## ordered In$_{0.25}$Al$_{0.75}$Sb$_{0.25}$As$_{0.75}$ [#1]
r2SCANh results
remark: doubtful: it includes the strain energy of another functional's geometry
mixing energy relative to InAl$_3$Sb$_4$ and InAl$_3$As$_4$ in the Cm structure: 24.13 meV atom⁻¹

## ordered In$_{0.25}$Al$_{0.75}$Sb$_{0.5}$As$_{0.5}$ [#1]
PET-OMat-S (machine-learned potential) results
mixing energy relative to InAl$_3$Sb$_4$ and InAl$_3$As$_4$ in the Cm structure: 25.75 meV atom⁻¹